rhombohedral Co2Ni2Cu3 in R3m by PET-OMat-S (machine-learned potential) → ΔHf 0.04 eV/atom
Y3PdAg2 in P-3m1 by r²SCAN → ΔHf -0.52 eV/atom
monoclinic SnGeSe3 in P21/c by PET-OMAD-S (machine-learned potential) (remark: doubtful: it includes the strain energy of another functional's geometry) → ΔHf -0.31 eV/atom
tetragonal Ca2MgIn3Zn8 in P-4m2 by r²SCAN → ΔHf -0.13 eV/atom